Calculated properties

Compound & Space group & System & Method & Remark & Result \\
\hline
CoSi & P2_13 & bromine at an interstitial site (Br(i)), lowest-energy site, Br coordinated by 3 Co and 3 Si, host Co pushed off lattice sites & r²SCAN & - & ħω_min of the three Br normal modes (frozen host) 24 meV; Br vibrational energy ħω (middle of three modes, frozen host lattice) 27 meV; highest vibrational mode energy ħω of Br (host atoms fixed) 37 meV \\
freestanding ZrO2 membrane with (001) faces and 6 cation layers, derived from the monoclinic P21/c polymorph & - & 2 In_Zr and 1 V_O in a bare 2×1 cell of 54 Å², dopants in the first subsurface cation layer & r2SCAN on r2SCAN+rVV10 geometries & the same calculation in r2SCAN+rVV10 missed its lab check; the doped film is only metastable with the dopants in the middle & In segregation energy from the middle of the slab, negative values favourable -0.325 eV per In \\
initially unpassivated cobalt (0001) surface with hydrogen adsorbed to an areal density of 19.0 atoms/nm² & - & A = 0.63 nm² per surface cell & r2SCAN+rVV10 & from a provisional projection & mean ICOHP in the starting surface of the cobalt–cobalt back bonds that remain intact, surface Co subsequently bonded to 3 added H -1.26 eV; avg. ICOHP (Co–Co back bonds, intact), after modification, surface Co bound to 3 added H -1.00 eV \\
O abstraction from HCHO* forming CH2* and O* on Ir(111) functionalized with 3.1 acac per nm² & - & 1.61 nm² cell, acac: acetylacetonate & harmonic transition-state theory on r2SCAN+rVV10//rev-vdW-DF2 & the same calculation in rev-vdW-DF2 missed its lab check on clean surfaces' barriers; the layer rearranges into a higher form than its reference, and a lower one may exist; the layer has a lower arrangement that the search missed; the barrier may be too high, as the path starts above the reactants' lowest state; the search may have missed a lower arrangement of the layer & log10 kf(200 °C) in s⁻¹ -2.7; log10 kf(300 °C) in s⁻¹ 0.0; log10 kf(400 °C) in s⁻¹ 2.0 \\
otherwise clean 2×1-reconstructed Si(001) surface & - & reaction AlCl2* → AlCl* + Cl* (decomposition of an adsorbed fragment; the group's Cl moves to a surface Si atom that is three or more bonds from its site) at neighbouring atoms of two dimers in one row (Si-AlCl2 and Si-Cl), lateral cell size 2.36 nm² & r2SCAN+rVV10 & the surface rearranged as it relaxed & outward dipole moment of the cell at the transition state relative to the unreacted surface 0.22 e Å; q_Hirshfeld(reacting Al) at the TS 0.30 e; q_Hirshfeld(reacting Cl) at the TS -0.06 e; change in the supercell's outward dipole moment upon forming the adsorbed products from the surface before the step 0.23 e Å \\
θ_O = 0.5 ML on Mo(110), threefold hollow sites, (2×1) & - & band of the C-H stretch of CH3 bonded to N (the lower in wavenumber of 2 such; one mode per cell) at the reacting site after the step SiMe3(NMe2) → SiMe3* + NMe2*, A_cell = 1.1 nm² & rev-vdW-DF2 & the product may have lower forms & mean length of the bonds involved in the stretch 1.117 angstrom \\
MoP & P-6m2 & Fe migration by the vacancy mechanism, on P's site, paired with a vacancy of P & r²SCAN & not checked against measurements; an upper bound; activation energies built on it missed their lab check & barrier to migration parallel to the (001) plane 1.86 eV; upper bound on the 3D migration barrier 3.42 eV; E_saddle,max (solute hops) − E_min (solute–vacancy pair) 0.84 eV \\
N2H4* + O* → NH2NH* + OH* on Ru(0001) (5.9 O/nm² precoverage) & - & lateral cell area: 1.02 nm² & r2SCAN+rVV10//rev-vdW-DF2 & not checked against measurements & surface reaction energy ΔE, each adsorbate in its own cell -0.16 eV \\